Computed values

r²SCAN+rVV10 gives monoclinic Ge₂TeS₆ (space group P2₁) a heat of formation of -0.2 eV/atom.
r2SCAN predicts that Ca2TiSe4 (space group P21) has a cell volume per atom of 27 Å^3/atom.
r2SCAN predicts that MoNiIrSi2 (space group Pm) has a computed electronic band gap of 0.0 eV.
r²SCAN+rVV10 gives monoclinic CaBi(PO₄)Cl₂ (space group P2₁) a density ρ of 4.36 g/cm³ and an atomisation energy per atom of 4.83 eV/atom.
r²SCAN+rVV10 predicts that rhombohedral La₂V₅Sb₃ (space group R-3m) has a cell volume per atom of 22 Å^3/atom.
r2SCAN gives monoclinic MgGa₄O₂ (space group C2/m) (ISPIN = 1) a cell volume per atom of 16 Å^3/atom.
PBEsol+DMFT at 600 K predicts that tetragonal Mg₄VO₅ (space group I4/m) has a fraction of states at the poorer edge of the gap from a single magnetic species in dynamical mean-field theory of 0.00 %.
r²SCAN+U gives CaFeO3 (space group Pnma) a B_0 of 172 GPa.
r2SCAN predicts that orthorhombic LiMnP (space group Pnma) has a highest magnetic moment on any atom of 3.92 μ_B, a μ_0M of 0.00 T and an energetic preference for ferromagnetism over the lowest-lying alternative ordering of -364 meV per magnetic atom.
r2SCAN predicts that orthorhombic Ba₂CuNiMn₂N₃ (space group Immm) has a density ρ of 6.10 g/cm³, a ΔE vs. competing phases of 236 meV/atom, an atomisation energy per atom of 4.11 eV/atom and a density of states at the Fermi level of 0.35 per eV per atom.
r²SCAN+U predicts that monoclinic Bi₂Mo₂O₇ (space group Cc) has a magnetization M of 0.4 μ_B/atom.
r²SCAN+rVV10 gives GeSb2S7 (space group P-1) a magnetization M of 0.0 μ_B/atom.
r2SCAN gives Cs2BaBr4 (space group I-42d) a rigidity modulus of 6 GPa and a modulus of elasticity of 16 GPa.
r2SCAN predicts that triclinic Ge₅SiO₁₂ (space group P-1) has a B_0 of 263 GPa.
r2SCAN gives Hf2Ti2Pd (space group I4/mmm) (no spin) a density ρ of 10.09 g/cm³, an atomisation energy per atom of 5.47 eV/atom and a density of states at the Fermi level of 1.333 per eV per atom.
r2SCAN gives cubic SRO a first-step weight loss due to O₂ release of 3.4 %.